Simulation summary

compound; symmetry; method; net magnetic moment [μB/atom]
C₃La₂N₆; R-3c; DFT (r2SCAN); 0.00
BaNbS₃; P6₃/mmc; r²SCAN+rVV10; 0.00
Na2Cr2O7; C2/m; B3LYP; 0.00
Ag₄I₄PbS; P3m1; DFT (r2SCAN); 0.00
HfO₄Pb₂; Fmm2; DFT (LDA); 0.00
CaGeRu; P4/nmm; r²SCAN+rVV10; 0.00
Hg2Sb4O5Br4; P21/c; DFT (r2SCAN); 0.00
Be₄Ir₂Pt; I4/mmm; r²SCAN+rVV10; 0.00